Simulation summary

Nb on Mg's site in Mg3CdTe4 (P-43m) (an ordered alloy) was studied in DD-RSH-CAM, where its minimum Nb–Te interatomic distance in charge state -1 equals 2.82 Å, its Δr(Nb) from the lattice site, q = -1 equals 0.47 Å, its minimum Nb–Cd interatomic distance in charge state -2 equals 2.85 Å and its Δr(Nb) from the lattice site, q = -2 equals 0.41 Å.